Within HISS, an O vacancy with 2 N in place of 2 O beside it near the interface of orthorhombic Hf0.5Zr0.5O2(100) on amorphous Al2O3 (at a depth of 0.0 Å in amorphous Al2O3 from interface 1) (remark: one site in one model; a metastable level in HSE06; the defect moves or rebonds away from this site; includes a wider rearrangement of the stack; the same calculation in HSE06 missed its lab check) is found to have a transition level above valence band of orthorhombic Hf0.5Zr0.5O2 (+1/0) of 3.49 eV.
Within HSE, an O vacancy near the interface of orthorhombic Hf0.5Zr0.5O2(100) on amorphous SiO2 (0.3 Å from interface 2, on the orthorhombic Hf0.5Zr0.5O2 side) (remark: one site in one model; a metastable level; the defect moves or rebonds away from this site; this method missed its lab check) is found to have a transition level above valence band of orthorhombic Hf0.5Zr0.5O2 (+2/+1) of 4.43 eV and a transition level above valence band of orthorhombic Hf0.5Zr0.5O2 (+1/0) of 3.24 eV.